trigonal Mo2Ru3 in P3m1, no. 156 by PET-OMAD-S (machine-learned potential) -> lowest zone-center optical phonon frequency (negative if imaginary) 23.88 cm⁻¹
orthorhombic Au2CdSiS2Se2 in Fmm2, no. 42 by r²SCAN -> lowest zone-center optical phonon frequency (negative if imaginary) -40.92 cm⁻¹
TaPt2SSe5 in P3m1 by r2SCAN+rVV10 -> lowest zone-center optical phonon frequency (negative if imaginary) 19.58 cm⁻¹
trigonal GaAl4BSb6 in P3m1, no. 156 by PET-OMAD-S (machine-learned potential) -> lowest zone-center optical phonon frequency (negative if imaginary) 30.82 cm⁻¹
α-Ti3Au in Pm-3m by r²SCAN -> lowest zone-center optical phonon frequency (negative if imaginary) 145.2 cm⁻¹
trigonal Mg2SiSe4 in P-3m1, no. 164 by MACE-MPA-0 (machine-learned potential) -> lowest zone-center optical phonon frequency (negative if imaginary) 50.95 cm⁻¹
rhombohedral Sm6TaO12 in R-3, no. 148 by SevenNet-l3i5 (machine-learned potential) -> lowest zone-center optical phonon frequency (negative if imaginary) 82.29 cm⁻¹
orthorhombic Ga5NSb4 in Imm2, no. 44 by PET-OMat-S (machine-learned potential) -> lowest zone-center optical phonon frequency (negative if imaginary) -93.91 cm⁻¹
RbZnP in P-6m2 by GGA-PBEsol -> lowest zone-center optical phonon frequency (negative if imaginary) 79.17 cm⁻¹
orthorhombic Pt3Pd7 in Amm2, no. 38 by PET-OMat-S (machine-learned potential) -> lowest zone-center optical phonon frequency (negative if imaginary) 68.46 cm⁻¹
Cd3HgZn3S7 in R3m by PET-OMat-S (machine-learned potential) -> lowest zone-center optical phonon frequency (negative if imaginary) 21.98 cm⁻¹
In3GaTeSe3 in R3m by PET-OMat-S+D3(BJ) (machine-learned potential) -> lowest zone-center optical phonon frequency (negative if imaginary) 19.55 cm⁻¹